{"compound": "pristine NiSi(010) in the Pnma setting with b as the smallest lattice parameter", "system": "Hf atom (in HfI2; bonded to 2 I, and to 3 Si and 3 Ni of the surface) of reacted HfI4 (split into HfI2 (on Ni and Si), I (on Ni) and I (on Si)), adsorbed at an areal density of 0.89/nm²", "method": "r2SCAN+rVV10", "remark": "the thin slab distorts; the surface is metastable, as it has a lower form; other products may be lower", "height z (z = 0 at the top heavy atom of the adsorbate-free surface) [Å]": 1.2}
{"compound": "bare Ru(0001)", "system": "C atom (bonded to H, 2 C and Ru; one of 5 alike) of intact adsorbed (benzene)(1,3-cyclohexadiene)ruthenium, coverage 0.99 per nm²", "method": "r2SCAN+rVV10", "remark": "partly dissociated, with a bond stretched by over 18%", "height z (z = 0 at the top heavy atom of the adsorbate-free surface) [Å]": 3.7}
{"compound": "bare (111)-oriented iridium surface", "system": "O atom (in C10H9Co2O4; bonded to C; O-C 1.17 Å; one of 2 alike) of reacted dicobalt hexacarbonyl tert-butylacetylene (split into C10H9Co2O4 (on Ir), 2 × CO (on Ir) and H (on Ir)), adsorbed at an areal density of 0.63/nm²", "method": "r2SCAN+rVV10", "remark": "other products may be lower", "height z (z = 0 at the top heavy atom of the adsorbate-free surface) [Å]": 2.9}
{"compound": "adsorbate-free Ge(100) with buckled Ge-Ge dimers in a p(2×2) arrangement", "system": "I atom (bonded to Hf, and to Ge of the surface; I-Hf 2.86 Å, I-surface Ge 2.92 Å; one of 2 alike) of intact adsorbed HfI4, adsorbed at an areal density of 0.78/nm²", "method": "r2SCAN+rVV10", "height z (z = 0 at the top heavy atom of the adsorbate-free surface) [Å]": 2.0}
{"compound": "bare CoSi2(111), ending in a Si-Co-Si trilayer", "system": "Hf atom (in HfI3; bonded to 3 I, and to 4 Si and 3 Co of the surface) of reacted HfI4 (split into HfI3 (on Co and Si) and I (on Co and Si)), coverage 0.91 per nm²", "method": "r2SCAN+rVV10", "remark": "other products may be lower", "height z (z = 0 at the top heavy atom of the adsorbate-free surface) [Å]": 1.5}
{"compound": "clean (0001) surface of β-Si3N4", "system": "F atom (bonded to C; F-C 1.31 Å) of intact adsorbed octafluorocyclobutane, adsorbed at an areal density of 0.67/nm²", "method": "r2SCAN+rVV10", "remark": "the surface is metastable, as it has a lower form; at best metastable, as a reacted form is lower", "height z (z = 0 at the top heavy atom of the adsorbate-free surface) [Å]": 1.8}
{"compound": "clean monoclinic ZrO2(-111) surface", "system": "F atom (in F3S; bonded to S, and to Zr of the surface; F-S 1.86 Å, F-surface Zr 2.29 Å) of reacted SF4 (split into F3S (on O and Zr) and F (on Zr)), adsorbed at an areal density of 0.75/nm²", "method": "r2SCAN+rVV10", "remark": "other products may be lower", "height z (z = 0 at the top heavy atom of the adsorbate-free surface) [Å]": 1.1}
{"compound": "bare (110)-oriented molybdenum surface", "system": "C atom (bonded to H, 2 C and Ru; one of 4 alike) of intact adsorbed Ru(EtCp)2, adsorbed at an areal density of 0.89/nm²", "method": "r2SCAN+rVV10", "remark": "partly dissociated, with a bond stretched by over 18%", "height z (z = 0 at the top heavy atom of the adsorbate-free surface) [Å]": 4.3}
{"compound": "hydroxylated m-HfO2(-111) with terminal and bridging OH coverages of 2.3 and 2.3 nm⁻²", "system": "Cl atom (bonded to Si, and to Hf of the surface; Cl-Si 2.14 Å, Cl-surface Hf 2.96 Å) of intact adsorbed SiMeCl3, adsorbed at an areal density of 0.76/nm²", "method": "r2SCAN+rVV10", "remark": "at best metastable, as a reacted form is lower", "height z (z = 0 at the top heavy atom of the adsorbate-free surface) [Å]": 1.3}
{"compound": "clean (10-10)-oriented AlN surface", "system": "Cl atom (in Cl3Si; bonded to Si; Cl-Si 2.07 Å; one of 2 alike) of the adsorbed product of the step Si2Cl6 → SiCl3* + SiCl3* (SiCl3 = trichlorosilyl), adsorbed at an areal density of 1.08/nm²", "method": "r2SCAN+rVV10", "remark": "the product may have lower forms", "height z (z = 0 at the top heavy atom of the adsorbate-free surface) [Å]": 4.4}
{"compound": "bare (111)-oriented aluminum surface", "system": "F atom (bonded to Mo; F-Mo 1.86 Å; one of 2 alike) of intact adsorbed MoF6, adsorbed at an areal density of 0.91/nm²", "method": "r2SCAN+rVV10", "remark": "at best metastable, as a reacted form is lower", "height z (z = 0 at the top heavy atom of the adsorbate-free surface) [Å]": 4.4}